First-principles data

(001)-oriented SrRuO3/P4mm-BaTiO3/SrRuO3 heterostructure with RuO2-terminated electrodes under short-circuit boundary conditions, 9 cation planes thick, ending in BaO, cubic perovskite SrRuO3 strained to fit the film, abrupt single-domain model, polarity named as it started, planes counted from the interface that the polarization points away from
functional: r2SCAN+rVV10
remark: not checked against measurements; the film lost most of its polarization as it relaxed
out-of-plane polar cation-anion offset in cation plane 1: -0.03 Å
out-of-plane polar cation-anion offset in cation plane 2: 0.01 Å
out-of-plane polar cation-anion offset in cation plane 3: 0.01 Å
out-of-plane polar cation-anion offset in cation plane 4: 0.01 Å
out-of-plane polar cation-anion offset in cation plane 5: 0.01 Å
out-of-plane polar cation-anion offset in cation plane 6: 0.01 Å

the reaction CH3CH2C* → CH3CHC* + H* on Ru(10-11)
functional: harmonic transition-state theory on r2SCAN+rVV10//rev-vdW-DF2
remark: the same calculation in rev-vdW-DF2 missed its lab check on barriers
log10 of the forward rate constant in s⁻¹ (200 °C): 8.5
log10 of the forward rate constant in s⁻¹ (300 °C): 9.3
log10 of the forward rate constant in s⁻¹ (400 °C): 9.8
log10 of the backward rate constant in s⁻¹ (300 °C, per site at unit coverages): 7.5

Ag (Fm-3m, cubic), Sc_Ag at the (111) intrinsic stacking fault, referenced to the corresponding site in the bulk crystal
functional: r2SCAN (VASP)
remark: not checked against measurements
site energy (1.2 Å from the fault's middle, in hexagonal stacking): 0.006 eV
site energy (3.6 Å from the fault's middle, in cubic stacking): 0.000 eV
site energy (5.9 Å from the fault's middle, in cubic stacking): 0.005 eV
site energy (10.7 Å from the fault's middle, in cubic stacking): 0.002 eV

P(CH3)2 adsorbed on the Cu (111) facet
functional: rev-vdW-DF2
remark: this method missed its lab check
formation energy (against CH4(g), PH3(g) and H2(g)): -0.09 eV